Simulation summary

- O vacancy near the o-Hf0.5Zr0.5O2(100)/a-SiO2 interface, in o-Hf0.5Zr0.5O2, 0.7 Å away from interface 1: HISS (remark: one site in one model; the same calculation in HSE06 missed its lab check) transition level above valence band of orthorhombic Hf0.5Zr0.5O2 (+2/+1) 5.05 eV, transition level above valence band of orthorhombic Hf0.5Zr0.5O2 (+1/0) 5.59 eV